[hybrid DFT (HSE06)] GeNiY₂ in Amm2, No. 38: wavenumber of the lowest-lying optical phonon at the Brillouin zone centre (negative if imaginary) = 112.0 cm-1